r2SCAN+D4 predicts that a phosphorus dopant on an oxygen site in CaOF (space group C2/m, monoclinic) (site fraction 1/8) has a net spin magnetisation per cell of 1 Bohr magnetons and a largest on-site spin moment of 0.151 Bohr magnetons.
HSE06 hybrid DFT predicts that ScNiAlN(100) (space group P4/nmm, tetragonal) (8.3 Å thick film) has a theoretical band gap of 0.00 eV.
HSE06 hybrid DFT predicts that a neutral zinc vacancy (site 3 of 3) in La<sub>2</sub>Zn<sub>4</sub>Ga<sub>3</sub>Sn (space group P-4m2, tetragonal) (30-atom simulation cell) has a density of states within about 0.4 eV of the Fermi energy of 0.258 states/eV per atom.
DFT (PBEsol) predicts that the (101) surface of LaCu2P2 (space group I4/mmm) (11.0 Å film) has a density of states within about 0.2 eV of the Fermi energy of 0.314 states/eV per atom.
DFT-LDA predicts that a vanadium dopant on a calcium site in titanite-type CaGe<sub>2</sub>O<sub>5</sub> (space group C2/c, monoclinic) (site fraction 1/4) has a net spin magnetisation per cell of 2.926 Bohr magnetons and a largest on-site spin moment of 2.953 Bohr magnetons.
MACE-MPA-0 (machine-learned potential) predicts that Au<sub>2</sub>CuAg<sub>3</sub>In<sub>8</sub> (space group P1, triclinic) has a G<sub>H</sub> of 12.59 GPa, a Hill-averaged Young's modulus of 35.05 GPa, a largest normal-mode wavenumber at the simulation cell's Brillouin-zone center of 144.6 cm⁻¹, a ΔH<sub>mix</sub> relative to AuAg<sub>2</sub>In<sub>4</sub> (C2/m) and AuCu<sub>2</sub>In<sub>4</sub> (C2/m) of 7.253 meV per atom, an isotropic Poisson ratio (VRH) of 0.391 and a longitudinal wave speed c<sub>L</sub> in a polycrystal of 2.826 km/s.
r2SCAN meta-GGA predicts that Sc<sub>5</sub>Co<sub>4</sub>Sn(110) (space group P4/mmm, tetragonal) (8.7 Å thick film) has a density of states within about 0.2 eV of the Fermi energy of 0.537 states/eV per atom and a spin polarization ratio near the Fermi energy of -16.96 %.
DFT (PBEsol) predicts that a neutral S vacancy (site 2 of 6) in Cd6HgS6Se (space group R3m) (42-atom cell) has an average outward relaxation of the first-neighbor shell around the defect of -0.395 angstrom and a maximum displacement of a host atom from its unrelaxed position of 0.814 angstrom.
PET-OMat-S (machine-learned potential) gives ordered SrCuInSe<sub>2.5</sub>S<sub>0.5</sub> (space group Cm, monoclinic) an aggregate shear-wave velocity V<sub>S</sub> of 1.616 km/s and a θ<sub>D</sub> from elastic constants of 186.9 K.
HSE06 hybrid DFT predicts that YbPdPb(10-10) (space group P-62m, hexagonal) (6.8 Å thick film) has a theoretical band gap of 0.00 eV.
SevenNet-0 (machine-learned potential) predicts that a neutral niobium vacancy (site 2 of 3) in Zr<sub>3</sub>Nb<sub>3</sub>C<sub>2</sub>N<sub>4</sub> (space group P4mm, tetragonal) (pure-element reservoirs, 48-atom supercell) has an E<sub>form</sub> of 3.29 eV.
rev-vdW-DF2 gives Lu substituting for Sb (site 1 of 3) in hexagonal Sb2Te (space group P-3m1) (1 in 24) a density of states within about 0.4 eV of the Fermi energy of 0.274 states/eV per atom.
r2SCAN meta-GGA gives a tin dopant on a germanium site in Si<sub>7</sub>C<sub>5</sub>Ge<sub>2</sub> (space group Imm2, orthorhombic) (site fraction 1/4) a density of states within about 0.4 eV of the Fermi energy of 0.135 states/eV per atom.
r2SCAN meta-GGA predicts that neutral interstitial lithium in ordered CdSe<sub>0.125</sub>Te<sub>0.875</sub> (space group Fmm2, orthorhombic) (32-atom simulation cell) has a maximum displacement of a host atom from its unrelaxed position of 0.118 angstrom.
PBE0 gives ordered Cs<sub>0.25</sub>Li<sub>0.75</sub>NbS<sub>3</sub> (space group Im-3, cubic) a theoretical band gap of 0.87 eV.
HSE06 hybrid DFT gives neutral germanium on the sodium site (site 1 of 2) in Na<sub>2</sub>CdGeO<sub>4</sub> (space group I-4, tetragonal) (40-atom simulation cell) a theoretical largest gap near E<sub>F</sub> of 2.232 eV and a theoretical gap between the highest occupied and lowest unoccupied levels of 0.000 eV.
rev-vdW-DF2 predicts that TiSiNbGe<sub>3</sub>(100) (space group C2, monoclinic) (8.6 Å thick film) has a theoretical band gap of 0.00 eV.
rVV10 gives ordered Mg<sub>0.5</sub>Zn<sub>0.5</sub>Sn<sub>2</sub>O<sub>3</sub> (space group Cm, monoclinic) a bulk modulus B of 31 GPa.
optB88-vdW gives S substituting for Br in HfVBr6 (space group P-31m) (1 in 18) a net spin magnetisation per cell of 8 Bohr magnetons and a largest on-site spin moment of 2.554 Bohr magnetons.
DFT (PBEsol) gives SrLa<sub>2</sub>Ag (space group P4mm, tetragonal) a ΔE<sub>f</sub> of -0.07 eV/atom.
mBEEF predicts that ordered MgS<sub>0.2</sub>Te<sub>0.8</sub> (space group I-4m2, tetragonal) (remark: doubtful: it includes the strain energy of another functional's geometry) has a ΔE<sub>f</sub> of -1.13 eV/atom.
r2SCAN meta-GGA gives Ir<sub>7</sub>Rh<sub>3</sub>(010) (space group C2/m, monoclinic) (7.6 Å thick film) an average nearest-neighbour interatomic distance of 2.625 angstrom, a film thickness (nucleus to nucleus) of 5.697 angstrom and a shortest interatomic distance d<sub>min</sub> of 2.614 angstrom.
DFT (PBEsol) predicts that Cd substituting for Y in SrYCuS3 (space group Cmcm) (1 in 6) has an energy of substitution of 5.24 eV.
MACE-MPA-0 (machine-learned potential) predicts that NiRhF<sub>6</sub> (space group P312, trigonal) has an atomic volume of 12.0 Å³/atom.